Calculated properties

Ag3KSe2 in P-3m1 | PBEsol | effective mass of electrons 0.32 mₑ
Al5As4P in I-4 | rev-vdW-DF2 (remark: doubtful) | effective mass of electrons 0.32 mₑ
Na2TlBiI6 in R3 | r2SCAN (remark: doubtful) | effective mass of electrons 0.78 mₑ
CsHgNaSe2 in I-4m2 | MS1 | effective mass of electrons 0.18 mₑ
AgI4K2Tl in P2/m | TASK | effective mass of electrons 0.63 mₑ
Cu3S3TeV in R3m | MS-B86bl | effective mass of electrons 1.76 mₑ
Ag2CdSe4Si in I-42m | r2SCAN | effective mass of electrons 0.12 mₑ
BaMgOS in P6_3mc | PBEsol+U | effective mass of electrons 0.30 mₑ
Ag4KRb3Se4 in I4mm | PBEsol | effective mass of electrons 0.11 mₑ
Au2BaO2 in I4_1/amd | PBEsol | effective mass of electrons 0.31 mₑ
H2ILa in R-3m | HSE06+D3(BJ) | effective mass of electrons 1.31 mₑ
Al3As2Sb in P3m1 | WC (remark: doubtful) | effective mass of electrons 0.10 mₑ
FH2Na3 in Immm | HSE06 | effective mass of electrons 0.52 mₑ
Ge2Mo3Si4 in C222 | HSE06 | effective mass of electrons 0.42 mₑ
Cl3H3SSe2Zr3 in Cm | r²SCAN+D3(BJ) (remark: doubtful) | effective mass of electrons 0.92 mₑ
O4ScTa in Cmmm | LDA (remark: doubtful) | effective mass of electrons 0.82 mₑ
AuZn2AlTe4 in I-42m | LDA | effective mass of electrons 0.05 mₑ
AlLaLuO6Y in R3 | r²SCAN+D3(BJ) (remark: doubtful) | effective mass of electrons 1.42 mₑ
Cd2Hg2SSe3 in Pm | r2SCAN (remark: doubtful: the gap is so narrow that the bands may be inverted) | effective mass of electrons 0.04 mₑ
AlAuS2 in R-3m | r²SCAN+rVV10 | effective mass of electrons 0.31 mₑ
BiAsSe3 in R3m | rVV10 (remark: doubtful: the gap is so narrow that the bands may be inverted) | effective mass of electrons 0.39 mₑ
In2Al5As4P3 in R3m | SCAN+rVV10 | effective mass of electrons 0.34 mₑ
CsRbK2Au2Sb2 in Pm | PBEsol | effective mass of electrons 0.40 mₑ
RbCsI2O6 in Pm | vdW-DF3-opt2 | effective mass of electrons 0.52 mₑ
Al3Mg2O8Sc in Cm | HSE06 | effective mass of electrons 1.20 mₑ
Al4AsP2Sb in R3m | r²SCAN+D3(BJ) | effective mass of electrons 0.34 mₑ
NaLiTiTeO6 in R3 | r2SCAN (remark: doubtful) | effective mass of electrons 1.18 mₑ
Cu2ZnI4 in P-42m | LDA (VWN) | effective mass of electrons 0.20 mₑ
CaMg2Te3 in Cmcm | optB88-vdW | effective mass of electrons 0.47 mₑ
HIK2Se in P2_1/m | r²SCAN+D3(BJ)-ATM | effective mass of electrons 0.36 mₑ
Cd2SSe3Sn2 in R3m | TASK | effective mass of electrons 0.18 mₑ
Al4As4BSb in Imm2 | PBEsol (remark: doubtful: the gap is so narrow that the bands may be inverted) | effective mass of electrons 0.23 mₑ